DFT results

1. Cu2HfTe3 in P2_1/m, no. 11: rVV10 (remark: without LO-TO splitting) ω_max(Γ) 196 cm^-1